Computed values

BAs(110)/AlInAs2(112) [zincblende (110)] junction | r²SCAN+rVV10 with HSE06 band edges | valence offset (film less substrate) 0.583 eV | conduction offset (film less substrate) 0.939 eV